First-principles data

1. Ge4SnSiN8 (space group R3m), neutral Si-on-Ge antisite (6-fold site), 28-atom cell, from the pure elements: AM05 (remark: doubtful: it includes the strain energy of another functional's geometry) formation enthalpy -2.09 eV
2. GaLiS2 (space group P3m1), neutral Ga-site vacancy, calculated in a cell of 36 atoms: HSEsol calculated largest energy gap near the Fermi level 1.341 eV, calculated energy gap between occupied and unoccupied states 0.566 eV, maximum site-projected spin moment 0.830 μ_B; vs experiment: undoped GaLiS2 (Pna21): band gap 4.15 eV
3. PbSnGe2Si2 (space group P1): MS2 (remark: doubtful: it includes the strain energy of another functional's geometry) ΔE_mix vs. Ima2 SnGeSi and Ima2 PbGeSi 16.04 meV/atom
4. α-cristobalite-like CO2 (space group P41212), (100) surface, 8.0 Å film: r2SCAN meta-GGA ionization potential (IP) 8.66 eV
5. InGaNAs (space group P3m1): RPBE mean density of states in a window of roughly ±0.2 eV centred on EF 0.304 states/eV per atom, mean Fermi speed 4.312 10⁵ m/s
6. GeSb2Se4 (space group R3m), Cd-for-Sb substitution (site 1 of 2), 1 of 8 replaced: rev-vdW-DF2 lattice parameter a 3.993 Å, c 39.00 Å, ⟨d⟩ from the doped site to its 6 NNs 2.875 Å, change in average atomic volume -1.314 %
7. β-GaSe (space group P63/mmc): DFT-LDA electron band mass 0.09 m0; vs experiment: electron mass 1.6 m_e (hexagonal, along c)
8. NbWS2Se2 (space group Cm), sheet, 1 layer: r2SCAN+D3(BJ)-ATM (remark: doubtful) vacuum work function 5.93 eV
9. GaAlN2 (space group Cm): MACE-MPA-0 (machine-learned potential) ΔEf -1.00 eV atom⁻¹
10. Hf4TiSnS12 (space group P-1), sheet, 2 layers: r2SCAN+D3(BJ) cleaving energy 0.35 J m-2
11. MgSiTe3 (space group R3m), free-standing 2D crystal, 1-layer-thick film: rVV10 (remark: doubtful) vacuum work function 4.96 eV
12. demicheleite-(Br) (BiSBr) (space group Pnma), neutral S-on-Br antisite, 24-atom cell: r2SCAN+D3(BJ) mean radial displacement of the defect's first coordination shell (positive outward) -0.063 Å, largest displacement of a host atom 0.087 Å
13. ZrHf2S2Se4 (space group Cm): r2SCAN+D3(BJ) (remark: doubtful) electron band mass 0.56 m0
14. GeSiO4 (space group I41md), (110) surface plane, slab thickness = 4.3 Å: HSE06@PBE conduction band minimum below the vacuum level 5.16 eV
15. ZnCdMg2O4 (space group P4/mmm): DFT (PBEsol) lattice parameter a 4.395 Å, c 4.395 Å, D_calc 5.681 g/cm^3, mean nearest-neighbour distance 2.197 Å, average distance from Mg to its 6 nearest neighbors 2.197 Å
16. ZrS2 (space group P21/c), (010) surface plane, slab thickness = 9.5 Å: DFT (PBEsol) mean nearest-neighbour distance 2.451 Å, slab thickness between the outermost nuclei 8.204 Å, minimum atomic pair distance r_min 2.338 Å
17. K4Br3Cl (space group Im-3m): r2SCAN meta-GGA calculated largest energy gap near the Fermi level 5.080 eV, calculated energy gap between occupied and unoccupied states 5.080 eV
18. Ga2Zn2K (space group P4/nmm): DFT-LDA atomic volume 19.6 Å3/atom
19. SnS2 (space group Fd-3m): DFT-LDA (remark: doubtful: it includes the strain energy of another functional's geometry) ΔEf -0.48 eV atom⁻¹; vs experiment: SnS2 (P-3m1): formation enthalpy -153.6 kJ/mol (298 K)
20. Pb2Ga2ZrCa (space group Amm2), (010) surface plane, slab thickness = 8.7 Å: DFT-LDA mean density of states in a window of roughly ±0.2 eV centred on EF 0.588 states/eV per atom
21. AgCo (space group P-6m2), (11-20) surface plane, slab thickness = 6.7 Å: DFT-LDA vacuum work function 4.41 eV
22. InGa3Se2S2 (space group P3m1): MACE-MPA-0+D3(BJ) (machine-learned potential) ΔEf -0.62 eV atom⁻¹
23. tetragonal perovskite PbBaO3: MACE-MPA-0 (machine-learned potential) ΔEf -1.85 eV atom⁻¹
24. InGaS2 (space group R3m), sheet, 2 layers: r2SCAN+D3(BJ) calculated energy gap 1.76 eV